Simulation summary

| Crystal | Symmetry | Case | Theory | Remark | Result | expt. |
|---|---|---|---|---|---|---|
| (111) MnNi2CdSb2 surface | I-42d | - | DFT (r2SCAN) | - | surface energy 1.06 J/m2 | - |
| CaLa6ThC10 | P2/m | - | DFT (PBEsol) | - | shear modulus 34 GPa; Young's modulus 90 GPa | - |
| strontium sulfate (SrSO4) | I41/a | - | hybrid DFT (HSE06) | - | calculated least direct gap 8.12 eV; density 3.94 g/cm³; energy above competing phases 47 meV/atom | SrSO4 (celestite, Pnma): density = 3.971 g/cm³ |
| Mn2Au2OS3 | P3m1 | - | DFT (r2SCAN) | - | bulk modulus 85 GPa | - |
| ordered In0.125Ga0.875As | F-43m | - | r2SCAN+rVV10 | - | volume 23.2 Å³/atom | - |
| copper metavanadate (CuV2O6) | I-42d | (100)-oriented surface | DFT (r2SCAN) | - | surface energy 0.35 J/m2 | - |
| Ca7Cu8NiO16 | Amm2 | - | r2SCAN+U | - | volume 11.7 Å³/atom | - |
| Tl2ReTc3O16 | P-1 | - | r2SCAN+rVV10 | - | shear modulus 8 GPa; Young's modulus 21 GPa | - |
| YZrRe3Os | P-6m2 | - | DFT (r2SCAN) | - | density 14.48 g/cm³; cohesive energy 7.10 eV/atom; states at Fermi level 0.795 per eV per atom | - |
| ScTiCN | P4/mmm | - | DFT (r2SCAN) | - | density 4.59 g/cm³; cohesive energy 6.76 eV/atom; states at Fermi level 0.069 per eV per atom | - |
| ScZr2N3 | Pnma | - | DFT (r2SCAN) | - | net moment 0.00 μB/atom | - |
| Gd2Mn2O7 | P21 | - | DFT (r2SCAN) | - | energy of formation -2.85 eV/atom | - |
| (20-21) ZnScZr2N2 surface | P63/mmc | - | DFT (r2SCAN) | perhaps lowered by a distortion | surface energy 1.58 J/m2 | - |
| BaCoN | Pnma | neutral N vacancy | DFT (r2SCAN) | - | change of the net moment by a vacancy 0.06 μB | - |
| Sc4Zr9S24 | C2/m | - | r2SCAN+rVV10, from the elastic constants | - | longitudinal sound speed of a polycrystal 4.65 km/s; shear sound speed of a polycrystal 2.73 km/s; Debye temperature from the elastic constants 288 K | - |
| PdSnTe | R3 | - | DFT (r2SCAN) | - | energy of formation -0.43 eV/atom | - |
| Hf2Os3Ga2 | I4/mmm | - | DFT (r2SCAN) | - | shear modulus 136 GPa; Young's modulus 341 GPa | - |
| HfCoGe | Pnma | - | DFT (r2SCAN) | - | mean energy of a set of vacancies 2.18 eV | - |
| La2Rh4Pb3 | Cmce | - | r2SCAN+rVV10 | - | shear modulus 32 GPa; Young's modulus 88 GPa | - |
| Mn3Pd6Pb | C2/m | - | DFT (r2SCAN) | - | calculated band gap 0.00 eV | - |
| TiV47Ga15BC16 | Pmm2 | spin-paired calculation | DFT (r2SCAN) | - | energy of formation -0.49 eV/atom | - |
| Rh2InGa | Fm-3m | (331) surface | r2SCAN+rVV10 | - | work function 4.70 eV | - |
| Zr4Ru3Si | Im-3m | - | DFT (r2SCAN) | - | density 8.23 g/cm³; cohesive energy 6.36 eV/atom; states at Fermi level 0.795 per eV per atom | - |
| CsCu3O2 | P-3m1 | - | r2SCAN+rVV10 | - | shear modulus 12 GPa; Young's modulus 31 GPa | - |
| LiZr2N3 | R3m | - | DD-r2SCANH with spin-orbit coupling | - | calculated band gap 3.20 eV | - |
| Mg20Ti7O26 | R3m | - | DFT (r2SCAN) | - | energy of formation -2.83 eV/atom | - |
| Sr5MoO8 | Pnnm | - | hybrid DFT (HSE06) | - | calculated least direct gap 2.91 eV | - |
| Cu2HgO4 | P-1 | - | DFT (r2SCAN) | - | shear modulus 21 GPa; Young's modulus 55 GPa | - |
| Ba3InS4Cl | I4/mcm | - | r2SCAN+rVV10 | - | density 4.57 g/cm³; energy above competing phases -21 meV/atom; cohesive energy 4.68 eV/atom | - |
| Sc2AgZn | P4/mmm | neutral vacancy on the zinc sublattice, Zn-rich | DFT (r2SCAN) | - | defect formation energy 1.69 eV | - |
| (110) AcNi2B2C surface | I4/mmm | spin-paired calculation | DFT (r2SCAN) | - | surface energy 1.20 J/m2 | - |
| Sr3PbO4 | Fmm2 | - | hybrid DFT (HSE06) | - | energy of formation -2.31 eV/atom | - |